DFT results

* PbS (space group Pnma), (100) surface, ending in S over Pb, from the bulk band edges: HSE06 CBM depth below vacuum 3.54 eV [experiment: PbS (Fm-3m): electron affinity = 4.6 eV (300 K)]
* Sc₅SiO₅ (space group C2/m), (010) surface plane, outermost layer Sc₅SiO₅, subsurface Sc₅SiO₅: r2SCAN electron work function 2.66 eV
* Zr₂Ni₇ (space group C2/m), (010) surface plane, outermost layer 2 Ni, subsurface 2 Ni and 2 Ni: r2SCAN electron work function 4.79 eV
* rhombohedral Sb, (01-12) surface plane, outermost layer Sb, subsurface Sb: r2SCAN+rVV10 surface energy γ 0.44 J/m2
* CdBeS₂ (space group Pna2₁), self-trapped electron: r2SCAN (remark: no self-trapped carrier was found) energy gain upon self-trapping 0.00 eV
* 4H-SiC, C-C pair (Cᵢ–Cᵢ): r2SCAN double donor level (2+/1+) above E_v 0.05 eV, donor level (1+/0) above E_v 0.52 eV
* monoclinic HfO2 (space group P21/c), La on Hf's site next to W on Hf's site: r2SCAN binding energy E_b (La_{Hf}× + W_{Hf}•• -> (La_{Hf}-W_{Hf})••, > 0 is attractive) 0.36 eV, binding energy E_b (La_{Hf}′ + W_{Hf}•• -> (La_{Hf}-W_{Hf})•, > 0 is attractive) 0.69 eV, binding energy E_b (La_{Hf}′ + W_{Hf}• -> (La_{Hf}-W_{Hf})×, > 0 is attractive) 0.41 eV, binding energy E_b (La_{Hf}′ + W_{Hf}× -> (La_{Hf}-W_{Hf})′, > 0 is attractive) 0.16 eV, binding energy E_b (La_{Hf}′ + W_{Hf}′ -> (La_{Hf}-W_{Hf})′′, > 0 is attractive) 0.04 eV
* Hf₂Ti₂N₃ (space group C2/m), (100) surface plane, outermost layer half a plane of N, subsurface Hf: r2SCAN Δz of surface N (positive away from the slab center) -0.20 Å
* Cd3(AsO4)2 (space group P21/c), F on O's site, site 4e at 0.12 0.56 0.11, in the growth that favours it most: r2SCAN with HSE06 band edges energy of defect formation with the Fermi level at the gap centre 0.05 eV
* RhZn₅ (space group Immm), (011) surface plane, outermost layer half a plane of Zn, subsurface Zn and Zn: r2SCAN Δz of surface Zn (positive away from the slab center) -0.15 Å
* CaY₂S₄ (space group Pnma): r2SCAN nearest-neighbour Y–S distance 2.71 Å, nearest-neighbour Ca–S distance 2.88 Å
* chalcopyrite GaAs₀.₅P₀.₅, P antisite on the Ga site (PGa): HSE06 double donor level (2+/1+) above E_v 0.90 eV, double donor level (2+/1+) below E_c 1.15 eV, donor level (1+/0) above E_v 1.02 eV, donor level (1+/0) below E_c 1.03 eV, acceptor level (0/1−) above E_v 1.78 eV, acceptor level (0/1−) below E_c 0.27 eV
* Zr₃AlN (space group Cmcm), dilute Mg solute: r2SCAN (remark: it replaces Al) ΔH_sol at saturation 0.38 eV, relaxation volume ΔV_rel 4.5 Å³ per solute atom
* Al₂O₃, N hopping between interstitial positions, θ-phase, q=-1: CCSD(T) embedded in RPA+ (remark: this method missed its lab check) migration barrier along [0 1 0] 1.02 eV
* ordered In₀.₁₂₅Ga₀.₈₇₅N (space group Cm), neutral vacant Ga site (VGa), 2a position, fractional coordinates 0.5, 0, 0.01, gallium-rich environment: r2SCAN formation energy E_f 7.31 eV
* BaCo₂Ge₂ (space group I4/mmm), (001) surface plane, outermost layer half a plane of Ba, subsurface Ge: r2SCAN half the trace of the surface stress tensor (tensile positive) 0.8 N/m
* HgUO2(TeO3)2 (space group C2/m): HSE06 computed single-layer band gap 4.31 eV
* Ru₇B₃ (space group P6₃mc), (10-11) surface plane, outermost layer Ru, subsurface 3 Ru: r2SCAN electron work function 4.16 eV
* Zr₃Ge (space group P4₂/n), (100) surface plane, outermost layer Zr, subsurface Ge and Zr: r2SCAN electron work function 3.64 eV
* Ca5MgTe6 (space group C2/m), Ca on Mg's site, in the growth that favours it most: r2SCAN+rVV10 with HSE06 band edges (remark: Its formation energy is below zero at every Fermi level, so either the crystal takes up this defect in bulk, or a competing phase that would limit it isn't listed) ΔE_f(q = 0) with the Fermi energy at the VBM -0.20 eV
* La2SiO5 (space group P21/c), (10-2) surface, ending in O over O and O: r2SCAN Δz of surface O (positive away from the slab center) -0.09 Å
* BaGe2 (space group Pnma), self-trapped electron: r2SCAN (remark: no self-trapped carrier was found) energy gain upon self-trapping 0.00 eV
* Ge₂MoO₆ (space group C2/c), (11-1) surface plane, outermost layer O, subsurface Ge, from the bulk band edges: HSE06 CBM depth below vacuum 4.69 eV
* YTi₂O₅ (space group Pmmn): r2SCAN nearest-neighbour Ti–O distance 1.77 Å, nearest-neighbour Y–O distance 2.30 Å